Within HSE06 on r2SCAN geometries, an O atom (bonded to 2 In, 1 Ga and 1 Zn; 2.53 Å from the defect) at interstitial H (charge -1; as H on metal; nearest metals Ga at 1.6 Å, Zn at 2.0 Å, Ga at 2.8 Å, In at 3.0 Å and Ga at 3.3 Å) in amorphous InGaZnO4 (remark: such values missed their lab check; a learned potential made the glass; usually not the lowest form at this charge; includes a lasting rearrangement of the glass; the sign means little, as η is near 1) is found to have a ¹⁷O QCC (C_Q) of 2.56 MHz.